{"compound": "bare monoclinic-phase HfO2 (001) substrate", "system": "surface Hf atom (bonded to 4 O, and to N of the adsorbate; 0.6 Å below the adsorbate-free surface's top heavy atom) beside intact adsorbed SiMe3(NMe2), coverage 0.95 per nm²", "method": "HSE06 ΔSCF on r2SCAN+rVV10 geometries", "remark": "its lab check passed, but had no case like this; the surface is metastable, as it has a lower form; its calibration, in a metal, may not carry over; a bond of the surface opens; less sure for a transition metal in a compound", "EB(Hf 4f7/2) (adsorbate-free surface E_vac = 0, calibrated to one experimental line) [eV]": 22.16}